DFT results

praseodymium phosphide (PrP) (Fm-3m)
functional: r²SCAN+rVV10
stiffness coefficient c11: 196 GPa
stiffness coefficient c12: 25.5 GPa
stiffness coefficient c44: 41.1 GPa

La3AuC (C2/m)
functional: DFT-r2SCAN
stiffness coefficient c11: 80.2 GPa
stiffness coefficient c12: 36.2 GPa
stiffness coefficient c13: 41.7 GPa
stiffness coefficient c22: 78.4 GPa
stiffness coefficient c23: 37.7 GPa
stiffness coefficient c33: 65.5 GPa